Zn$_2$YSrSi$_2$ (space group P$\bar{3}$m1) / MACE-MPA-0 (machine-learned potential) / Voigt–Reuss–Hill shear modulus 45.50 GPa / VRH Young's modulus 110.3 GPa / stiffness matrix element C11 155.5 GPa / stiffness matrix element C12 34.57 GPa / stiffness matrix element C13 36.28 GPa / stiffness matrix element C33 77.78 GPa
ZnCa$_3$O$_4$ (space group Pm) / DFT-PBEsol (remark: without LO-TO splitting) / top zone-centre optical mode 511 cm^-1
AgLiTe (space group Cmme) / MACE-MPA-0 (machine-learned potential) (remark: without LO-TO splitting) / top zone-centre optical mode 311 cm^-1
Zr2TiAu (space group P4/mmm), on the lattice of Zr2TiCu / DFT-PBEsol / D(E) averaged from about 0.2 eV below to about 0.2 eV above E$_F$ 0.771 states/eV per atom / direction-averaged ω$_p$ 3.796 eV / basal-plane Drude plasma energy ħω_p 4.222 eV / intraband plasma energy for polarisation parallel to the c axis 2.755 eV / directionally averaged resistivity–mean free path product 12.74 10⁻¹⁶ Ω m² / resistivity–mean free path product in the basal plane 9.974 10⁻¹⁶ Ω m²